DFT results

## N_O with an additional H near the a-SiO2/a-InGaZnO4 interface, model 2, at a depth of 1.8 Å in amorphous SiO2 from interface 1
TASK results
remark: one site in one model; one charge is only metastable; the passivant doesn't stay bonded at the defect; the same calculation in HSE06 missed its lab check
transition level above valence band of amorphous InGaZnO4 (+3/+2): -0.32 eV
transition level above valence band of amorphous InGaZnO4 (+2/+1): -0.10 eV
transition level above valence band of amorphous InGaZnO4 (+2/0): -0.33 eV
transition level above valence band of amorphous InGaZnO4 (+1/0): -0.55 eV